Ac(OH)2Br [P21/m] | r²SCAN | mean Bader charge (Ac) 2.34 e | mean Bader charge (O) -1.35 e | mean Bader charge (H) 0.57 e | mean Bader charge (Br) -0.77 e
Mn2InTaO6 [R3] | r²SCAN+U | elastic constant (C11) 293 GPa | elastic constant (C12) 147 GPa | elastic constant (C13) 120 GPa | elastic constant (C33) 237 GPa | elastic constant (C44) 70.4 GPa | elastic constant (C14) 5.1 GPa
VWO4 [P-1] | r²SCAN+U | elastic constant (C24) -14.9 GPa | elastic constant (C25) 0.1 GPa | elastic constant (C26) 20.7 GPa | elastic constant (C34) -6.0 GPa | elastic constant (C35) -0.7 GPa | elastic constant (C36) 2.4 GPa
C2H8CdCl2N4S2 [Pmn21] | r²SCAN+rVV10 | electrons per atom (filled shells, H 1s) 0.5 | band centre from the valence band top (filled shells, H 1s) -7.97 eV | electrons per atom (filled shells, S 3p) 4.5 | band centre from the valence band top (filled shells, S 3p) -1.59 eV | electrons per atom (filled shells, Cl 3p) 5.7 | band centre from the valence band top (filled shells, Cl 3p) -1.86 eV
C6H4N2O4 [P21/c] | r²SCAN+rVV10 | electron effective mass 3.00 electron masses
Ba3PbF8 [I4/mmm] | r²SCAN | electron mass (in the ab plane) 1.6 m_e | electron mass (along c) 1.1 m_e
C2H8AgN2O4Re [P-1] | r²SCAN+rVV10 | mean Bader charge (Ag) 0.52 e | mean Bader charge (Re) 2.91 e | mean Bader charge (C) 0.34 e | mean Bader charge (O) -0.95 e | mean Bader charge (N) -1.12 e | mean Bader charge (H) 0.24 e
Ba2IrBiN [P4/mmm] | r²SCAN+rVV10 | mean interband ε2 from 800 to 2500 nm 14
YTaN2 [P63/mmc] | r²SCAN | interband ε2 (3 eV) 16 | interband ε2 (5 eV) 6.9
Cd3PI2Cl [Pm] | r²SCAN+rVV10 | electrons per atom (filled shells, Cl 3p) 5.7 | band centre from the valence band top (filled shells, Cl 3p) -3.48 eV
CuPd2O5 [C2/c] | r²SCAN+U | field gradient Vzz (Cu) 8.55 ×10²¹ V/m² | field gradient's asymmetry (Cu) 0.95 | quadrupole coupling size (Cu) 45.5 MHz | highest NQR line (Cu) 25.9 MHz
AuGaS2 [Cc] | r²SCAN | volume 21.9 Å³ per atom